Simulation summary

crystal  space group  case  theory  remark  electron effective mass [m_e]
CdMgO2  #59  -  MVS  -  0.27
Ba3NF3  P21/m  -  GLLB-SC  -  0.72
Pb2Sn2HgSe5  Cm  -  r2SCAN  -  0.23
Mg2TeSe  #129  periodic 2/2 multilayer  r2SCAN  -  0.27
Bi2GeSb2Te7  P-3m1  -  r2SCAN+rVV10  -  0.19
Rb2NaAgTiSe4  C222  -  LDA  -  1.09
ZnPbSe2  #122  -  SCAN+rVV10  -  0.37
InSc3YN5  #44  -  r2SCAN  -  0.34
RbIF6  R-3m  -  TM  doubtful  3.47
HgK2SiS4  #121  -  PBEsol  -  0.26
Zn3CdS3Se  #25  -  WC  -  0.14
Zn5CdMgSe7  #160  -  PBEsol  -  0.10